Computed values

We ran DFT (r2SCAN) on the (001) surface of BaPtGa in P213 (13.6 Å film) and found that its surface energy γ is 0.80 J/m2. When a (110)-oriented surface of orthorhombic ordered HgSe₀.₅Te₀.₅ in Pmn2₁, orthorhombic (8.0 Å film) is calculated with hybrid DFT (HSE06), the computed smallest valence-to-conduction band gap at the same k-point is 1.965 eV. We ran hybrid DFT (HSE06) on a neutral Sn vacancy (VSn) (site 2 of 2) in orthorhombic K₃AuSn₄ in Pmmn, orthorhombic (32-atom cell) and found that its computed energy of the lowest unoccupied state relative to the highest occupied state is 0.000 eV and its largest on-site spin moment is 0.000 Bohr magnetons. When a 2D sheet of monoclinic TeSe₂ in C2/m, monoclinic (4 layers) is calculated with DFT-LDA, the ionization potential is 4.98 eV. We ran rVV10 on rhombohedral BiAsSe₃ in R3m, rhombohedral and found that its wavenumber of the lowest-lying optical phonon at the Brillouin zone centre (negative if imaginary) is 32.25 cm⁻¹. We ran DFT (PBEsol) on the (110) surface of YCuP in I41md (4.1 Å film) and found that its density of states within about 0.2 eV of the Fermi energy is 0.598 states/eV per atom. We ran hybrid DFT (HSE06) on neutral Li in an interstitial position (Liᵢ) in triclinic Ge₈SSe₆Te in P1, triclinic (32-atom cell) and found that its computed energy of the lowest unoccupied state relative to the highest occupied state is 0.000 eV. We ran DFT (r2SCAN) on a neutral Zr vacancy (next to 3 N) in Zr4Sn2CN in P-3m1 (32-atom cell, from the pure elements) (remark: doubtful) and found that its E_f is 2.54 eV. When trigonal HfSn₄S₂Se₈ in P3m1, trigonal is calculated with HSE06+D3(BJ), the computed largest gap near E_F is 1.250 eV and the computed energy of the lowest unoccupied state relative to the highest occupied state is 1.250 eV. We ran hybrid DFT (HSE06) on the (100) surface of Ga3Al2As2Sb3 in I-4m2 (6.3 Å film) (remark: doubtful: the cells may differ in a second way, such as a distortion that only some of them made, so their differences needn't come from the stated change) and found that its computed energy band gap is 0.51 eV. We ran DFT (PBEsol) on W replacing vanadium (W_V) in monoclinic Ti₄VGe₃ in C2/c, monoclinic (1 in 4) and found that its energy of substitution is 0.42 eV. When Se replacing P (SeP) in tetragonal Cu₅AlP in P4/mmm, tetragonal (1 in 4) is calculated with r2SCAN+SOC, the density of states within about 0.4 eV of the Fermi energy is 0.310 states/eV per atom.